DFT results

S-covered Au(100) at a coverage of 11.9 S atoms/nm², starting from the clean surface, reaction H2S(g) → S(surface) + H2(g), 1.34 nm² surface cell; RPBE//r2SCAN+rVV10 (remark: r2SCAN+rVV10 missed its lab check; a rebuilt layer, which a real surface needn't reach); mean reaction energy (from zero up to this coverage): 0.12 eV
(2×1)-reconstructed Ge(100) with one Cl on every dimer atom after Cl→F exchange of 4.7 per nm², reaction Cl(surface) + 1/2 F2(g) → F(surface) + 1/2 Cl2(g), 1.28 nm² surface cell; r2SCAN+rVV10 (remark: this method missed its lab check on metals); mean reaction energy (from zero up to this coverage): -1.51 eV
InP(110) slab, initially bare, with N surface coverage of 4.1 atoms per square nanometre, reaction 1/2 N2(g) → N(surface), 1.47 nm² surface cell; HSE06//r2SCAN+rVV10 (remark: r2SCAN+rVV10 missed its lab check on metals; a rebuilt layer, which a real surface needn't reach); mean reaction energy (from zero up to this coverage): 0.30 eV; mean reaction energy (from 2.7 per nm² up to this coverage): 0.32 eV
clean (2×2) adatom-reconstructed Si(111) surface, with rest atoms, after uptake of 10.4 F atoms/nm², reaction HF(g) → F(surface) + 1/2 H2(g), 1.53 nm² surface cell; RPBE//r2SCAN+rVV10 (remark: r2SCAN+rVV10 missed its lab check on metals; a rebuilt layer, which a real surface needn't reach); mean reaction energy (from zero up to this coverage): -1.51 eV
hydroxyl-terminated monoclinic-phase ZrO2(001) carrying 7.5 bridging OH groups per nm², after 3.7 OH groups per nm² were each replaced by one Br, reaction OH(surface) + 1/2 Br2(g) → Br(surface) + 1/2 O2(g) + 1/2 H2(g), 1.07 nm² surface cell; r2SCAN+rVV10 (remark: not checked against measurements); mean reaction energy (from zero up to this coverage): 1.93 eV
GaAs(110) slab, initially bare, with Br surface coverage of 5.9 atoms per square nanometre, reaction Br(g) → Br(surface), 1.35 nm² surface cell; rev-vdW-DF2//r2SCAN+rVV10 (remark: r2SCAN+rVV10 missed its lab check on metals; a rebuilt layer, which a real surface needn't reach); mean reaction energy (from zero up to this coverage): -2.80 eV
surface obtained from clean α-MoO3(010) by exchanging 3.1 O/nm² for 2 F apiece, reaction O(surface) + 2 HF(g) → 2 F(surface) + H2O(g), 1.29 nm² surface cell; RPBE//r2SCAN+rVV10 (remark: not checked against measurements; the slab may be too thin); mean reaction energy (from 1.5 per nm² up to this coverage): -0.72 eV
hydroxylated tetragonal SrTiO3(001) surface with SrO termination in reconstructed form, carrying OH that bridge two Sr and lattice OH, after 1.7 OH per nm² were exchanged for Br, reaction OH(surface) + 1/2 Br2(g) → Br(surface) + 1/2 O2(g) + 1/2 H2(g), 1.21 nm² surface cell; HSE06//r2SCAN+rVV10 (remark: not checked against measurements); mean reaction energy (from zero up to this coverage): 0.85 eV
C54-TiSi2(001), restructured from the clean surface, after adsorbing 5.1 N per nm², reaction NH3(g) → N(surface) + 3/2 H2(g), 1.57 nm² surface cell; RPBE//r2SCAN+rVV10 (remark: not checked against measurements; a rebuilt layer, which a real surface needn't reach); mean reaction energy (from zero up to this coverage): -0.19 eV
Si–Co–Si-terminated CoSi2(111) dosed from the pristine state to 12.8 adsorbed Cl per nm², reaction 1/2 Cl2(g) → Cl(surface), 1.10 nm² surface cell; RPBE//r2SCAN+rVV10 (remark: not checked against measurements; a rebuilt layer, which a real surface needn't reach); mean reaction energy (from zero up to this coverage): -1.38 eV; mean reaction energy (from 8.2 per nm² up to this coverage): -0.81 eV
initially bare rutile GeO2(110), after adsorbing 1.9 HCl per nm², reaction HCl(g) → HCl(surface, split or whole), 1.07 nm² cell; r2SCAN+rVV10 (remark: not checked against measurements; sensitive to the slab's thickness); mean reaction energy (from zero up to this coverage): -1.84 eV; mean reaction energy (from 0.9 per nm² up to this coverage): -1.85 eV
reconstructed, initially clean β-Si3N4(0001) surface with 12.0 adsorbed H atoms per nm², reaction H(g) → H(surface), 1.50 nm² surface cell; RPBE//r2SCAN+rVV10 (remark: not checked against measurements; a rebuilt layer, which a real surface needn't reach; its edge-sharing tetrahedra may be unusually reactive); mean reaction energy (from zero up to this coverage): -3.33 eV
initially bare ZrN(100), after adsorbing 14.3 Cl per nm², reaction 1/2 Cl2(g) → Cl(surface), 0.84 nm² cell; RPBE//r2SCAN+rVV10 (remark: not checked against measurements; a rebuilt layer, which a real surface needn't reach; its electronic state is in doubt; the slab may be too thin; this coverage is unstable against its neighbours, or a lower structure was missed); mean reaction energy (from zero up to this coverage): -1.89 eV; mean reaction energy (from 9.5 per nm² up to this coverage): -1.34 eV
Br-for-H exchanged 4H-SiC(000-1) (1.0 per nm²) starting from one H on every top C, reaction H(surface) + HBr(g) → Br(surface) + H2(g), 0.98 nm² surface cell; HSE06//r2SCAN+rVV10 (remark: r2SCAN+rVV10 missed its lab check on metals; on the hexagonally stacked one of this polytype's two terraces); mean reaction energy (from zero up to this coverage): 0.77 eV
Cl-covered Ir(100) at a coverage of 3.4 Cl atoms/nm², starting from the clean surface, reaction Cl(g) → Cl(surface), 1.18 nm² surface cell; r2SCAN+rVV10 (remark: this method missed its lab check); mean reaction energy (from zero up to this coverage): -3.65 eV
surface obtained from clean α-Al2O3(1-102) by exchanging 4.1 O/nm² for 2 F apiece, reaction O(surface) + 2 HF(g) → 2 F(surface) + H2O(g), 1.22 nm² surface cell; HSE06//r2SCAN+rVV10 (remark: not checked against measurements; a rebuilt layer, which a real surface needn't reach); mean reaction energy (from zero up to this coverage): -2.09 eV; mean reaction energy (from 1.6 per nm² up to this coverage): -2.14 eV
initially adsorbate-free anatase TiO2(001) with 3.1 × 10¹⁴ O atoms/cm² replaced, 2 F for each O, reaction O(surface) + 2 HF(g) → 2 F(surface) + H2O(g), 1.28 nm² surface cell; RPA@PBEsol//r2SCAN+rVV10 (remark: not checked against measurements; the starting surface has a lower form); mean reaction energy (from zero up to this coverage): -1.95 eV
hydroxylated bixbyite Y2O3 (111) surface, bridging OH density 3.1 nm⁻², following replacement of 1.0 OH nm⁻² by Br, reaction OH(surface) + 1/2 Br2(g) → Br(surface) + 1/2 O2(g) + 1/2 H2(g), 1.94 nm² surface cell; RPBE//r2SCAN+rVV10 (remark: not checked against measurements); mean reaction energy (from zero up to this coverage): 0.89 eV
initially bare Rh(111), after adsorbing 12.1 Cl per nm², reaction Cl(g) → Cl(surface), 0.75 nm² cell; r2SCAN+rVV10 (remark: this method missed its lab check; a rebuilt layer, which a real surface needn't reach; r2SCAN+rVV10's magnetism here may be an artefact); mean reaction energy (from zero up to this coverage): -2.91 eV
Br-covered Ag(111) at a coverage of 4.6 Br atoms/nm², starting from the clean surface, reaction Br(g) → Br(surface), 0.86 nm² surface cell; RPBE//r2SCAN+rVV10 (remark: r2SCAN+rVV10 missed its lab check); mean reaction energy (from zero up to this coverage): -2.28 eV
S-covered Cu(100) at a coverage of 7.9 S atoms/nm², starting from the clean surface, reaction 1/2 S2(g) → S(surface), 1.01 nm² surface cell; RPBE//r2SCAN+rVV10 (remark: r2SCAN+rVV10 missed its lab check); mean reaction energy (from zero up to this coverage): -1.42 eV; mean reaction energy (from 3.9 per nm² up to this coverage): -0.81 eV
S-covered Ru(10-10) at a coverage of 2.2 S atoms/nm², starting from the clean surface, reaction 1/2 S2(g) → S(surface), 0.92 nm² surface cell; r2SCAN+rVV10 (remark: this method missed its lab check; r2SCAN+rVV10's magnetism here may be an artefact); mean reaction energy (from zero up to this coverage): -3.75 eV; mean reaction energy (from 1.1 per nm² up to this coverage): -3.73 eV
initially bare Nb(110), after adsorbing 9.8 O per nm², reaction O(g) → O(surface), 0.92 nm² cell; RPBE//r2SCAN+rVV10 (remark: r2SCAN+rVV10 missed its lab check); mean reaction energy (from zero up to this coverage): -7.11 eV
α-quartz SiO2(10-10) with 7.6 vicinal silanols per nm², after replacing 5.3 OH per nm² by Cl, reaction OH(surface) + 1/2 Cl2(g) → Cl(surface) + 1/2 O2(g) + 1/2 H2(g), 1.31 nm² surface cell; rev-vdW-DF2//r2SCAN+rVV10 (remark: not checked against measurements); mean reaction energy (from zero up to this coverage): 1.98 eV